Calculated properties

Crystal, Symmetry, Theory, Result
AgCaGe2Zn, I-4m2, r2SCAN, wavelength of the reflectance dip 600 nm; R_min at the reflectivity dip 43 %
InY, Cmcm, r2SCAN, volume scaling exponent of the magnetic moment -0.47; incompressibility K 61.0 GPa
KSb, P21/c, r²SCAN+rVV10, energy separation between the two highest valence bands 0.00 eV
Ba2Co2O6Sr, R-3m, r²SCAN+U, mass per unit volume 4.84 g cm⁻³